## slab of orthorhombic Hf$_{0.5}$Zr$_{0.5}$O$_{2}$ between the (001) faces of two tungsten electrodes, model's only Hf atom bonded to five O and two W in the orthorhombic Hf0.5Zr0.5O2 in a stack
PBEsol on r²SCAN geometries results
remark: atoms' shifts narrowly missed their lab check; one small model of the interface; the shift's zero is unsure by a few tenths of an eV; the frozen core made Hf's shifts 21% too large in test molecules
initial-state Hf 4f binding-energy shift (relative to the mean line 3 to 5.5 Å from the metal in the orthorhombic Hf0.5Zr0.5O2): -0.60 eV

## a-La$_{2}$O$_{3}$/a-HfO$_{2}$ stack, model's only Hf atom bonded to five O in the amorphous HfO2 in a stack
PBEsol on HSE06 geometries results
remark: atoms' shifts narrowly missed their lab check; one small model of the interface; the frozen core made Hf's shifts 21% too large in test molecules
initial-state Hf 4f core-level shift relative to the mean line inside amorphous HfO$_{2}$: -0.42 eV

## HfO$_{2}$ (amorphous) on WS$_{2}$ (monolayer), model's only Hf atom bonded to five O and one S in the amorphous HfO2 in a stack
PBEsol on HSE06+D3(BJ) geometries results
remark: atoms' shifts narrowly missed their lab check; one small model of the interface; the frozen core made Hf's shifts 21% too large in test molecules
initial-state Hf 4f core-level shift relative to the mean line inside amorphous HfO$_{2}$: -0.13 eV

## a-HfO$_{2}$ between platinum (111) contacts, model's only Hf atom bonded to five O in the amorphous HfO2 in a stack
PBEsol on r²SCAN geometries results
remark: atoms' shifts narrowly missed their lab check; one small model of the interface; the stack has a lower, rebuilt form; the shift's zero is unsure by a few tenths of an eV; the frozen core made Hf's shifts 21% too large in test molecules
initial-state Hf 4f binding-energy shift (relative to the mean line 3 to 5.5 Å from the metal in the amorphous HfO2): -0.10 eV

## HfO2 on GaN(0001), model's only Hf atom bonded to three N and three O in the amorphous HfO2 in a stack
PBEsol on HSE06 geometries results
remark: atoms' shifts narrowly missed their lab check; one small model of the interface; the frozen core made Hf's shifts 21% too large in test molecules
initial-state Hf 4f core-level shift relative to the mean line inside amorphous HfO$_{2}$: -0.11 eV

## m-phase HfO$_{2}$(001) contacted on both sides by TaN(001), model's only Hf atom bonded to five O and one Ta in the monoclinic HfO2(001) in a stack
PBEsol on r²SCAN geometries results
remark: atoms' shifts narrowly missed their lab check; one small model of the interface; the stack has a lower, rebuilt form; the shift's zero is unsure by a few tenths of an eV; the frozen core made Hf's shifts 21% too large in test molecules
initial-state Hf 4f binding-energy shift (relative to the mean line 3 to 5.5 Å from the metal in the monoclinic HfO2(001)): 0.41 eV